Calculated properties

## tetragonal Br4K2Te in I4/mmm, #139
PET-MAD-S 1.6 (machine-learned potential) results
bulk modulus B: 12 GPa

## orthorhombic Ce4Cu3In2Pt in Amm2, #38
PET-OMat-S (machine-learned potential) results
bulk modulus B: 67 GPa

## YScAl2O6 in Pmn21
r2SCAN meta-GGA results
bulk modulus B: 219 GPa

## rhombohedral Ag2AuPt in R-3m, #166
DFT (PBEsol) results
bulk modulus B: 171 GPa

## monoclinic Hg3Te5Zn2 in C2, #5
Stillinger-Weber (force field) results
bulk modulus B: 46 GPa

## tetragonal AlHfIr2Sr in I-4m2, #119
SevenNet-0 (machine-learned potential) results
bulk modulus B: 114 GPa

## tetragonal NbNi4Ti3 in I4mm, #107
PET-OMat-S (machine-learned potential) results
bulk modulus B: 156 GPa

## hexagonal AcAt3 in P63/m, #176
DFT (PBEsol) results
bulk modulus B: 22 GPa

## Zr4Ti2NbBi in Amm2
r2SCAN meta-GGA results
bulk modulus B: 104 GPa

## Pb3CdS2Te2 in Pm
PET-OMAD-S (machine-learned potential) results
bulk modulus B: 46 GPa

## monoclinic BaCa4Te5 in C2/m, #12
PET-OMat-S (machine-learned potential) results
bulk modulus B: 35 GPa

## cubic Ge4Ni3PtTi4 in P-43m, #215
DFT (PBEsol) results
bulk modulus B: 162 GPa